Calculated properties

With r2SCAN+D3(BJ), we obtain for ordered TlGaS1.5Te0.5 [P3m1, No. 156] a density of 5.971 g/cm³, a mean distance to the nearest neighbour of 2.552 Å, a lattice constant a of 3.900 Å, a lattice constant c of 16.30 Å and a mean distance from the Tl site to its 4 nearest neighbours of 2.591 Å.
With r2SCAN, we obtain for ordered Sn0.4Si0.1Ge0.5 [Imm2, No. 44] ((010) biaxial strain, ε = -3%) a lattice constant a of 4.109 Å, a lattice constant b of 4.343 Å, a lattice constant c of 29.30 Å, a density of 5.502 g/cm³, a mean distance to the nearest neighbour of 2.525 Å and a shortest distance from Si to its first shell of neighbours of 2.427 Å.
Calculations on ordered Mg0.5Zn0.5O [P-6m2, No. 187] with r2SCAN yield a mean lattice thermal conductivity at 300 K of 28.61 W/(m K), a lattice thermal conductivity across the c axis at 300 K of 23.38 W/(m K), a lattice thermal conductivity along the c axis at 300 K of 39.08 W/(m K) and a mean lattice thermal conductivity at 300 K with a single isotope of each element of 29.73 W/(m K).
Calculations on Ti4WRu3 [P4/mmm, No. 123] with SevenNet-l3i5 (machine-learned potential) yield a lowest optical phonon at the zone centre (negative if imaginary) of 52.14 cm⁻¹.
Calculations on Tl3NbO4 [Imm2] (at 2 GPa) with PBEsol yield a volume of 19.4 Å³/atom.
Calculations on Li4Sr3Sn2N6 [C2/m, No. 12] with HSE06 yield a mean distance from Sn to its 4 nearest neighbours of 2.093 Å.
With MACE-MPA-0 (machine-learned potential), we obtain for BaLaAg2Sn2 [P-3m1, No. 164] a formation energy of -0.60 eV/atom.
Calculations on WReS4 [P-6m2] with r2SCAN yield a density of states within about 0.2 eV of the Fermi level of 0.576 states/eV per atom.